calcium- and hafnium-codoped wurtzite AlN, with 16.7% and 16.7% of cation sites occupied, respectively, (0001) film, +2% epitaxial strain, one Al32Ca8Hf8N48 SQS supercell by LDA (remark: not checked against measurements) -> a-axis length 3.343 Å, unit-cell edge c 4.959 Å
polar orthorhombic Hf0.5Zr0.5O2 (space group 29) with cation-site Zn at 3.12% and compensating O vacancies on 1.56% of the O sublattice, (001) film, +2% epitaxial strain, one Zr16Hf15ZnO63 SQS supercell by LDA (remark: not checked against measurements) -> a-axis length 5.294 Å, b-axis lattice parameter 5.095 Å, unit-cell edge c 4.963 Å